1. rhombohedral SnCdK2I6 (R3), +1% biaxial strain parallel to (0001): MGGAC conduction-band effective mass 0.38 mₑ
2. Sr2BiSbO4BrCl (Pm), at 2 GPa: MGGAC conduction-band effective mass 0.91 mₑ
3. cubic TeF6 (Im-3m), pressure: 6 GPa: r2SCAN+D3(BJ) conduction-band effective mass 0.69 mₑ
4. high-pressure clinoenstatite (MgSiO3) (C2/c): GGA-PBEsol conduction-band effective mass 0.41 mₑ
5. monoclinic H4MnO2Cl2 (C2/m), uniaxially strained by +3% along [001], zero transverse strain: LDA+U (remark: not the ground state) conduction-band effective mass 0.44 mₑ
6. trigonal Sn3S2Se4 (P3m1): rev-vdW-DF2 conduction-band effective mass 0.30 mₑ
7. tetragonal FeC4N6 (P42/mnm): SCAN+rVV10 conduction-band effective mass 5.21 mₑ
8. monoclinic C5FeO5 (C2/c): r2SCAN+rVV10 conduction-band effective mass 3.68 mₑ
9. monoclinic NbTa2SbO10 (Pm), +4.5% biaxial strain in (010), no Poisson relaxation: GGA-PBEsol (remark: doubtful) conduction-band effective mass 1.36 mₑ
10. C12H12F4CuN2 (P-1): rVV10 (remark: doubtful) conduction-band effective mass 4.15 mₑ
11. orthorhombic SeO2 (Pmc21), +1% biaxial strain parallel to (010): LDA (remark: doubtful) conduction-band effective mass 1.09 mₑ
12. tetragonal AgK5O2Se (P4/mmm): WC conduction-band effective mass 0.49 mₑ
13. N-Nb2O5 (C2/m), +3% biaxial strain in (100), no Poisson relaxation: GGA-PBEsol conduction-band effective mass 0.68 mₑ [lab value: Nb2O5 (α): electron mass = 4 m_e (oxygen-deficient, n-type, Seebeck effect)]
14. monoclinic AuNa5Cl4 (C2/m): r²SCAN (remark: doubtful) conduction-band effective mass 0.56 mₑ
15. monoclinic PbMg3SrN4 (Cm), +3% [001] uniaxial strain: r²SCAN conduction-band effective mass 0.17 mₑ
16. montroydite (HgO), -0.8% [010] uniaxial strain: r2SCAN+D3(BJ) conduction-band effective mass 1.20 mₑ
17. K3BiAs6Se12 (P-3): r²SCAN conduction-band effective mass 0.36 mₑ
18. triclinic C6H7FO3 (P1), pressure: 1 GPa: r2SCAN+rVV10 conduction-band effective mass 2.21 mₑ
19. C10H6In2F4N4 (C2/m): rVV10 conduction-band effective mass 1.42 mₑ
20. orthorhombic Cl (Pbca), pressure: 2 GPa: HSE06+D3 conduction-band effective mass 2.54 mₑ
21. tetragonal CS2 (P42/mnm): r2SCAN+D3(BJ) (remark: doubtful) conduction-band effective mass 1.51 mₑ
22. tetragonal CdRb2GeSe4 (I-4): HSE06 conduction-band effective mass 0.31 mₑ
23. monoclinic Zn5MgSTe3Se2 (Pm): GGA-PBEsol conduction-band effective mass 0.11 mₑ
24. tetragonal ordered Cd0.8Mg0.2S (I-4m2): r²SCAN conduction-band effective mass 0.19 mₑ